Simulation summary

HSE06 ΔSCF on r²SCAN+rVV10 geometries predicts that a surface Si atom (bonded to 3 Si, and to Al of the adsorbate; 0.4 Å below the adsorbate-free surface's top heavy atom) beside intact adsorbed AlMeCl2 on p(2×2) asymmetric-dimer reconstruction of clean Si(100) (coverage 0.85 per nm²) (remark: its lab check passed, but had no case like this; at best metastable, as a reacted form is lower) has a Si 2p3/2 binding energy (referenced to the vacuum level of the adsorbate-free surface, calibrated to one measured line) of 104.19 eV and a Si 2p3/2 binding energy shift relative to the substrate peak of -0.10 eV.
HSE06 on r²SCAN geometries gives a Zn atom (bonded to 4 O at 1.92 to 2.03 Å) in In-Zn-O in the amorphous phase (In:Zn at. ratio 1:2) (defect-free, quenched sample 2) (remark: such values missed their lab check; a learned potential made the glass; the sign means little, as η is near 1) a C_Q (e²qQ/h) of ⁶⁷Zn of 13.1 MHz.
ωB97M(2)//PBE0-D3(BJ) gives the gas-phase reaction SiH3(NiPr2) → SiH2 + HNiPr2 (remark: not checked against measurements) an enthalpy of activation at 298 K (one step) of 274.6 kJ mol⁻¹.
r²SCAN+rVV10 gives atomic F adsorbed on a-InGaZnO$_{4}$ with 6.9 OH nm⁻² (coverage 0.86 per nm²) (remark: one small patch, and a learned potential made the glass; the surface is metastable, as it has a lower form) a Bader charge on the adsorbate (net, positive for electron loss) of -0.78 e, an adsorbate-induced shift of the vacuum level of 0.30 eV and an absolute net spin population of the adsorbate from Hirshfeld analysis of 0.00 Bohr magnetons.
PBE0-D3(BJ)//ωB97X-D3(BJ) gives O⁻ production by DEA to gas-phase MoOBr$_{2}$ with MoBr$_{2}$ as the neutral fragment (remark: not checked against measurements) a reaction threshold energy from thermochemistry at 0 K of 5.05 eV.
HSE gives Cl on O's site next to Li on Ga's site in β-Ga2O3 in C2/m (in its lowest form at each charge) (remark: the supercell may bias an open shell's anisotropy; not checked against measurements) a Fermi level above E$_{V}$ at which the stable charge state changes between +1 and 0, for a hydrostatic volume change of -1.5% of 1.015 eV, a Fermi level above E$_{V}$ at which the stable charge state changes between +1 and 0, for a hydrostatic volume change of +1.5% of 1.071 eV, an ε(+1/0) − E$_{VBM}$ at -2% biaxial (001) strain of 0.933 eV, an ε(+1/0) − E$_{VBM}$ at +2% biaxial (001) strain of 1.075 eV, an ε(+1/0) − E$_{VBM}$ under [100] uniaxial stress at -1% strain of 1.005 eV and an ε(+1/0) − E$_{VBM}$ under [100] uniaxial stress at +1% strain of 1.081 eV.
rev-vdW-DF2 gives the reaction Al(CH3CH(CH2)CH3)Br2* → AlBr2* + CH3CH(CH2)CH3* on Al-terminated Al3Ti(110) an Al-C bond length in the transition state (breaking bond) of 2.18 Å, a ν‡ (magnitude of the imaginary frequency, fixed slab) of 25 1/cm, a transition-state net Bader charge of the adsorbate of -1.21 e and a ZPE correction to the forward barrier of -0.02 eV.
DD-r²SCAN predicts that the point defect Va$_\text{C}$ in C in Fd-3m, #227 (net spin 0 μB at charge 0 and 1 μB at charge -1, in a metastable form at charge -1) (remark: the spin is unsure; may be a broken-symmetry spin state; such values missed their lab check) has a spectral width of the emission at T = 0 K (e⁻ capture, initial q = 0) of 0.22 eV and an emission FWHM at 0 K for hole capture in charge state -1 of 0.25 eV.